{"compound": "a-InGaZnO (In:Ga:Zn = 3:1:2)", "system": "Zn atom (neighbours O at 1.96, 1.98, 2.02, 2.07 and 2.45 Å; nearest metal Ga at 2.93 Å; 2.88 Å from the defect) at interstitial H (charge 0; as H on metal; nearest metals Zn at 1.7 Å, In at 1.9 Å, In at 2.8 Å, Zn at 2.9 Å and Zn at 3.0 Å)", "method": "HSE06 on r²SCAN geometries", "remark": "a learned potential made the glass; the structure isn't a minimum in HSE06; the isotropic part lacks core polarization; this form is never the stable one in HSE06", "Fermi contact term a_iso for ⁶⁷Zn [MHz]": -11.1, "⁶⁷Zn hyperfine tensor eigenvalue closest to zero [MHz]": -10.7, "⁶⁷Zn hyperfine tensor eigenvalue of second-largest magnitude [MHz]": -11.1, "⁶⁷Zn hyperfine coupling A_zz (largest-magnitude principal value) [MHz]": -11.6}
{"compound": "wurtzite AlN with 12.5% Zn and 12.5% Si on the cation sublattice", "system": "0 GPa, Al₃₆Zn₆Si₆N₄₈ quasirandom supercell, single configuration", "method": "r²SCAN", "remark": "not checked against measurements", "a [angstrom]": 3.104, "c [angstrom]": 5.001}
{"compound": "Ge-doped SnO₂ (P42/mnm, 4.17% of Sn sites substituted, 1.1×10²¹ cm⁻³)", "system": "periodic array of neutral dopants, at the undoped r2SCAN lattice, site symmetry mmm", "method": "r²SCAN", "remark": "not checked against measurements", "average distance from Ge to its nearest neighbors [angstrom]": 1.943, "minimum nearest-neighbour distance of Ge [angstrom]": 1.939, "maximum nearest-neighbour distance of Ge [angstrom]": 1.950, "off-site displacement of the germanium atom [angstrom]": 0.00, "mean undoped-host bond length at the substitution site [angstrom]": 2.064}
{"compound": "a-InGaZnO (In:Ga:Zn = 10:1:1)", "system": "O atom (bonded to 3 In; 3.14 Å from the defect) at interstitial H (charge -1; as a hydroxyl; nearest metals Zn at 2.5 Å, In at 2.6 Å, In at 2.6 Å, In at 3.0 Å and In at 3.3 Å)", "method": "r²SCAN", "remark": "such values missed their lab check; a learned potential made the glass; it may ionize in a larger cell; metals trap two of the electrons, and in HSE06 such forms are almost never as stable as charge +1", "¹⁷O C_Q [MHz]": 3.49, "asymmetry η_Q of the quadrupole coupling tensor": 0.88}
{"compound": "the reaction Ta(CH2)(CH3)* → Ta(CH3)* + CH2* on Si-terminated TaSi2(10-12)", "method": "rev-vdW-DF2", "transition-state Ta–C bond length for the bond being broken [angstrom]": 2.66, "absolute value of the transition-state imaginary frequency, frozen slab [cm^-1]": 124, "net Bader charge on the adsorbate in the activated complex [e]": -0.39, "ZPVE correction to the forward barrier height [eV]": -0.03}
{"compound": "Si", "space_group": "Fd3̄m", "system": "ordered substitutional alloy with As occupying 1/32 of the Si sites, neutral Si₃₁As supercell, space group I4̄3m, uniaxial tension along [111], all other stress components relaxed", "method": "GGA-PBEsol", "remark": "not checked against measurements; earlier instabilities weren't tested", "ideal tensile strength σ_ideal at the first Cauchy stress maximum [GPa]": 18.4, "engineering tensile strain at peak stress [%]": 17.5, "change in ideal tensile strength relative to the pure host [%]": -8.9}
{"compound": "pyridine adsorbed on a free monolayer of h-BN", "system": "molecular adsorption, coverage 0.74 nm⁻²", "method": "r²SCAN+rVV10", "remark": "not checked against measurements", "ΔE_ads (negative means binding) [eV]": -0.44}
{"compound": "layer of adsorbed C5H5 on a Co(0001) slab", "system": "surface cell area 1.33 nm²", "method": "r²SCAN+rVV10//rev-vdW-DF2", "remark": "not checked against measurements; its magnetic state may differ from rev-vdW-DF2's", "mean energy of formation per adsorbate from CH₄(g) and H₂(g) at 1.5 per nm² [eV]": 5.00, "mean energy of formation per adsorbate from CH₄(g) and H₂(g) at 2.3 per nm² [eV]": 5.11, "mean energy of formation per adsorbate from CH₄(g) and H₂(g) at 3.0 per nm² [eV]": 5.26}
{"compound": "an isolated pair of neutral Ca and Lu atoms", "system": "lowest electronic state found", "method": "scalar-relativistic r²SCAN", "gap from the lowest to the next electron configuration found with the atoms 0.9 Å apart [eV]": 0.66, "gap from the lowest to the next electron configuration found with the atoms 1 Å apart [eV]": 0.89, "gap from the lowest to the next electron configuration found with the atoms 1.1 Å apart [eV]": 0.12, "gap from the lowest to the next electron configuration found with the atoms 1.2 Å apart [eV]": 0.39, "gap from the lowest to the next electron configuration found with the atoms 1.3 Å apart [eV]": 0.09, "gap from the lowest to the next electron configuration found with the atoms 1.4 Å apart [eV]": 0.44}
{"compound": "P-doped Σ3 (111)[11̄0] symmetric tilt grain boundary of fcc Rh", "system": "solute in place of a boundary-plane Rh atom, 1 per 0.75 nm²", "method": "r²SCAN", "remark": "this method missed its lab check", "E_seg vs. substitutional solute in bulk Rh (E_seg < 0: segregation favored) [eV]": -0.07}
{"compound": "rhombohedral YOF", "system": "Si replacing F", "method": "r²SCAN", "remark": "this charge state isn't settled", "Bader charge of the Si atom in charge state -4 [e]": -2.01}
{"compound": "amorphous form of In₂O₃", "system": "In atom (bonded to 6 O at 2.08 to 2.38 Å), defect-free, melt-quenched sample 3", "method": "r²SCAN", "remark": "such values missed their lab check, which had only other elements; a learned potential made the glass", "¹¹⁵In nuclear quadrupole coupling constant (C_Q) [MHz]": -122, "asymmetry η_Q of the quadrupole coupling tensor": 0.56}
{"compound": "zinc-blende GaAs", "system": "Cd replacing Ga, q = -1, defect density 1×10²⁰ cm⁻³, without phonon-carrier scattering", "method": "HSE06 (partly with r²SCAN force constants) + T-matrix and Boltzmann transport", "remark": "the same calculation in r2SCAN missed its lab check on dopants that give free carriers; the defect's scattering is probably a little low", "lattice thermal conductivity at 300 K with defect scattering from force-constant changes only [W m-1 K-1]": 33.8}
{"compound": "a-InGaZnO (In:Ga:Zn = 1:2:1)", "system": "In atom (bonded to 5 O; 1.80 Å from the defect) at an O vacancy (charge +2; the missing O was bonded to 1 In and 2 Ga; nearest metals In at 1.8 Å, Ga at 1.9 Å, Ga at 2.2 Å, Ga at 3.5 Å and Zn at 3.7 Å)", "method": "HSE06 on r²SCAN geometries", "remark": "such values missed their lab check, which had only other elements; a learned potential made the glass; includes a lasting rearrangement of the glass", "¹¹⁵In nuclear quadrupole coupling constant (C_Q) [MHz]": 170}
{"compound": "HfO₂ film on the Si(001) substrate", "system": "Si dangling bond (backed by three Si) with P in place of the Si (charge 0; 0.5 Å into the Si from the interface; nearest its centre are P at 0.0 Å, Si at 2.3 Å and Si at 2.3 Å) in a stack", "method": "PBEsol on HSE06 geometries", "remark": "atoms' shifts narrowly missed their lab check; one small model of the interface", "defect-induced ΔE_B(Si 2p) (initial state, averaged over 2 atoms 2.3 Å from the defect center) [eV]": 0.35, "defect-induced initial-state Si 2p core-level shift for one atom 2.4 Å from the defect center [eV]": 0.30, "defect-induced initial-state O 1s core-level shift for one atom 3.3 Å from the defect center [eV]": 0.04, "defect-induced initial-state O 1s core-level shift for one atom 3.4 Å from the defect center [eV]": -0.02, "defect-induced ΔE_B(Si 2p) (initial state, averaged over 2 atoms 3.6 Å from the defect center) [eV]": -0.04, "defect-induced ΔE_B(Si 2p) (initial state, averaged over 2 atoms 3.8 Å from the defect center) [eV]": 0.04}
{"compound": "gas-phase electron-impact dissociative ionization e + ZrCl₃(OSiH₃) → ZrCl₂(OSiH₃)⁺ + Cl + 2e", "method": "ωB97M-V//ωB97X-D3(BJ)", "remark": "not checked against measurements", "thermochemical threshold E_th(0 K) [eV]": 12.28}